{"compound": "LiNbO3-type LiTaO3", "system": "Cu_i center", "method": "r2SCAN with HSE06 band edges", "remark": "a lower state may be missing; a further charge may be stable", "minimum stable charge q_min [e]": 0.00}
{"compound": "bare α-Al2O3(0001)", "system": "reaction Al* + 3 CH3SH(g) → Al vacancy holding 3 H + Al(SCH3)3(g) at a top Al atom (originally bonded to 3 O), 1.37 nm² cell", "method": "HSE06-D3(BJ)//r2SCAN+rVV10", "remark": "r2SCAN+rVV10 missed its lab check on which materials etch", "overall ΔE per removed atom [eV]": 0.30}
{"compound": "gaseous SnF3(OH)", "system": "name: trifluoro(hydroxo)tin", "method": "binary-encounter-Bethe (BEB) theory on G0W0 levels//ωB97X-D3(BJ)", "remark": "this method missed its lab check", "maximum total electron-impact ionization cross section [Å²]": 8.27}
{"compound": "HfZrO4", "space_group": "No. 7", "system": "S_O center, on the O site with 2 Hf + 2 Zr neighbours at a mean 2.19 Å, net spin 1 μB at charge +5 and 0 μB at charge +4, in a metastable form at charge +4", "method": "HISS", "remark": "it has rearranged away from the named sites; one charge is never the lowest (negative U); an unsure charge correction; one vibration describes it poorly; a lower structure may be missing; such values missed their lab check", "S_HR in charge state +5, from the geometry of charge state +4": 45, "effective vibrational energy ħΩ of the charge +5 state along the +5/+4 configuration coordinate [meV]": 35, "S_HR in charge state +4, from the geometry of charge state +5": 64, "effective vibrational energy ħΩ of the charge +4 state along the +5/+4 configuration coordinate [meV]": 36, "photoluminescence linewidth at 0 K for recombination of a conduction-band electron with the defect in charge state +5 [eV]": 0.46}
{"compound": "cubic In2O3", "system": "Os_In center, charge +3, spin 1, on the In site with 6 O at a mean 2.19 Å, about C2 symmetry, nucleus: In with 6 O at 2.10 to 2.38 Å, 3.92 Å from the atom with the most spin, mean of 2 alike", "method": "DFT-HSE06", "C_Q(¹¹⁵In) [MHz]": -176, "EFG asymmetry parameter η": 0.88, "net spin within the atom's Voronoi cell [electrons]": 0.001}
{"compound": "amorphous Ga-Zn-O with Ga:Zn = 1:1", "system": "Zn atom (bonded to 5 O at 1.92 to 2.47 Å), defect-free, quenched sample 7", "method": "HSE06 on r2SCAN geometries", "remark": "such values missed their lab check; a learned potential made the glass", "⁶⁷Zn quadrupolar coupling constant C_Q [MHz]": -29.8}
{"compound": "alpha-AlF3 (01-12) slab with one surplus AlF3 formula unit on the surface", "system": "ligand transfer F* + B(CH3)3 → CH3* + BF(CH3)2, which hands CH3 to the added Al atom (originally bonded to 5 F), 1.92 nm² cell", "method": "r2SCAN+rVV10", "remark": "not checked against measurements; the product has a lower form", "net reaction energy including product desorption, relative to the separated reactants [eV]": 0.64, "desorption energy of the product molecule [eV]": 0.68}
{"compound": "diamond (C)", "system": "B_C–S_C center, charge 0, spin 1/2, about Cs symmetry, nucleus: C with 4 C at 1.53 to 1.56 Å, 2.47 Å from the atom with the most spin, mean of 2 alike", "method": "DFT-HSE06", "¹³C hyperfine A-tensor eigenvalue closest to zero [MHz]": 40.9, "¹³C hyperfine tensor eigenvalue with the second-largest absolute value [MHz]": 41.7, "largest-magnitude principal component of the carbon-13 HFC tensor [MHz]": 44.2, "core-polarization contribution to the ¹³C isotropic hyperfine coupling constant [MHz]": 1.01}
{"compound": "H solutes at the symmetric Σ3 (111)[1-10] tilt boundary in bcc W", "system": "interstitial, 5.75 solute atoms per nm²", "method": "LAK + Landauer transport", "remark": "the same calculation in r2SCAN missed its lab check on pure metals' clean boundaries; may not be converged", "segregation-induced change in GB specific resistance [fΩ m²]": 0.1, "specific resistance (resistance × area) [fΩ m²]": 1.77, "1 − T̄ (T̄ = mean electron transmission probability) [%]": 56.7, "Landauer conductance per unit area [×10¹⁵ S/m²]": 0.3196}
{"compound": "aqueous [Au(C2H3N3)2(H2O)2]³⁺", "system": "square planar, singlet, ligand bound by 2 ring N, protonated at ring N ×2; ligand, in any protonation state: 1,2,4-triazole", "method": "ωB97M-V/SMD//B3LYP-D4 with 12 explicit outer waters", "total intrinsic atomic orbital (IAO) charge on the outer waters [e]": 0.65}
{"compound": "vitreous La2O3", "system": "reaction La-O + H2 → La-H + H-O of one molecule with one La-O bond, at one 2.44 Å bond picked for a low transition state, with the attacked La bonded to 6 O, and the leaving O to 4 La at angles of 90°, 119° and 137° to the bond, in the product", "method": "r2SCAN+rVV10", "remark": "a learned potential made the glass; other bonds change too; the attacked bond doesn't fully break", "internuclear distance r between the attacked lanthanum and the leaving oxygen [Å]": 2.61, "internuclear distance r between the target lanthanum and the molecule's hydrogen atom that attacks it [Å]": 2.64, "interatomic distance between the reacting molecule's attacking H and the migrating H [Å]": 1.48, "distance between the leaving-group oxygen and the transferring hydrogen [Å]": 1.01}
{"compound": "solid GaF3", "space_group": "R-3c", "system": "etch reaction GaF3(s) + NH3(g) → GaF2(NH2)(g) + HF(g)", "method": "r2SCAN+rVV10", "overall ΔE per removed atom [eV]": 3.19}
{"compound": "Mo at the grain boundary of a Σ3 (112)[1-10] symmetric tilt bicrystal of fcc Cu", "system": "substituting for Cu, 6.39 solute atoms per nm²", "method": "DFT-r2SCAN", "shortest Mo-Mo contact [Å]": 2.53, "minimum Mo–Cu separation [Å]": 2.61, "Mo solute Bader net charge [e]": 0.46, "segregation-induced normal expansion of the grain boundary, relative to the undecorated boundary [Å]": 0.17}
{"compound": "a-InGaZnO (In:Ga:Zn = 2:1:3)", "system": "O atom (bonded to 3 In and 1 Ga; 2.60 Å from the defect) at an O vacancy holding one H (charge -1; as H on metal; the missing O was bonded to 3 In; nearest metals In at 2.1 Å, In at 2.6 Å, In at 2.6 Å, Ga at 2.6 Å and Ga at 3.1 Å)", "method": "HSE06 on r2SCAN geometries", "remark": "such values missed their lab check; a learned potential made the glass; the structure isn't a minimum in HSE06; it may ionize in a larger cell; metals trap two of the electrons, and in HSE06 such forms are almost never as stable as charge +1", "electric quadrupole coupling constant C_Q of the O-17 nucleus [MHz]": 2.63}
{"compound": "rutile SnO2", "system": "Pt_Sn center", "method": "DFT-HSE06", "nearest-neighbour distance d_NN of Pt (neighbour: O), charge +1 [Å]": 1.94, "off-centre displacement of the Pt atom at charge +1 [Å]": 0.00, "nearest-neighbour distance d_NN of Pt (neighbour: O), charge 0 [Å]": 2.01, "off-centre displacement of the Pt atom at charge 0 [Å]": 0.00}
{"compound": "amorphous In-Ga oxide (In:Ga = 1:1)", "system": "O atom (neighbours Ga at 1.90 Å (which has 3 O), In at 2.10 Å (6 O), In at 2.17 Å (6 O); 2.13 Å from the defect) at an O vacancy (charge 0; the missing O was bonded to 1 In and 2 Ga; nearest metals Ga at 1.5 Å, Ga at 1.7 Å, In at 2.3 Å, In at 3.5 Å and In at 3.6 Å)", "method": "HSE06 ΔSCF on r2SCAN geometries", "remark": "not checked against measurements; a learned potential made the glass", "XPS chemical shift ΔE_b of the O 1s level relative to its mean in the defect-free film [eV]": -0.79}
{"compound": "a-InGaZnO (In:Ga:Zn = 1:2:1)", "system": "O atom (bonded to 2 In, 1 Ga and 1 Zn; 3.21 Å from the defect) at an O vacancy with one H 3.9 Å away (charge -1; as H on metal; the missing O was bonded to 2 Ga and 1 Zn; the metals nearest to the vacant site are Ga at 1.3 Å, Ga at 2.1 Å, In at 2.1 Å, Ga at 3.3 Å and Ga at 3.4 Å)", "method": "LAK on r2SCAN geometries", "remark": "such values missed their lab check; a learned potential made the glass; metals trap two of the electrons, and in HSE06 such forms are almost never as stable as charge +1", "electric quadrupole coupling constant C_Q of the O-17 nucleus [MHz]": -1.61}
{"compound": "4H-SiC", "system": "Cl_C–O_i center, 4H polytype, charge -1, on the C site with 4 Si at 1.89 Å", "method": "DFT-r2SCAN", "Bader charge of one C atom 3.5 Å from the defect center [e]": -2.75, "average partial charge from Bader analysis of 2 carbon atoms 3.6 Å away from the defect center [e]": -2.79, "Bader charge of one C atom 3.8 Å from the defect center [e]": -2.71, "average partial charge from Bader analysis of 2 silicon atoms 4.5 Å away from the defect center [e]": 2.76, "Bader charge of one C atom 4.8 Å from the defect center [e]": -2.72}
{"compound": "AbC CbA-stacked HfSSe/ZrS2 heterobilayer with HfSSe on top, ordered S-Hf-Se from the bottom", "system": "sites lettered from the bottom, anions in capitals, strained to a common lattice", "method": "optB86b-vdW", "remark": "not checked against measurements", "electrostatic potential step Δφ across the slab (vacuum above minus below) [mV]": 33.4}
{"compound": "near-interfacial O_i defect in an a-SiO2/a-InGaZnO4 stack", "system": "3.7 Å into the amorphous InGaZnO4 from interface 1, bonded to 1 O at charge +2, bonded to 2 Ga + 1 In at charge -2, Fermi level at the VBM of amorphous InGaZnO4, against O2 molecules", "method": "HISS", "remark": "one site in one model; includes a wider rearrangement of the stack; its depth differs with its charge; not checked against measurements", "formation energy of the defect with charge q = +1 [eV]": -0.50}
{"compound": "Ge dangling bond (backed by two Si and one Ge) with added NH2 near the interface of SiO2 on relaxed Si0.5Ge0.5(001)", "system": "0.9 Å into the Si0.5Ge0.5 from interface 1", "method": "DFT-HSE06", "remark": "one site in one model; shallow levels aren't counted; a lower structure may be missing", "thermodynamically stable charge state for all Fermi levels in the Si0.5Ge0.5 gap [e]": 0.00}
{"compound": "zinc-blende ZnSe", "system": "Ge_Zn center, net spin 0 μB at charge +2 and 1 μB at charge +1", "method": "DFT-HSE06", "remark": "such energies were too low in their lab check", "vertical emission energy for recombination of a conduction band electron with the defect in charge state +2 [eV]": 0.71, "vertical defect-to-conduction-band transition energy, initial charge +1 [eV]": 1.85, "vertical emission energy for recombination of a valence band hole with the defect in charge state +1 [eV]": 0.57, "vertical excitation energy from the VBM to the defect level, initial charge state +2 [eV]": 1.71}
{"compound": "bare AlN(10-10)", "system": "ordered monolayer of the sulfonic acid C18H38O3S (R-SO3H → RSO3* + H*, R = octadecyl, H* on a surface anion), 3.24 molecules per nm², 1 per cell", "method": "r2SCAN+rVV10 on rev-vdW-DF2 geometries", "remark": "this kind of calculation missed its lab check; such changes were mostly too negative", "Φ_coated − Φ_uncoated (step in E_vac at zero band bending) [eV]": -0.70}
{"compound": "monoclinic HfO2", "system": "Sn_Hf–N_i center, in its lowest form at each charge", "method": "DFT-r2SCAN", "remark": "not checked against measurements", "transition level (-/3-) above E_v [eV]": 2.99, "pressure coefficient of the (-1/-3) transition level relative to the valence band maximum [meV/GPa]": 16, "d(E_C − E_T)/dp, -1/-3 level [meV/GPa]": -11}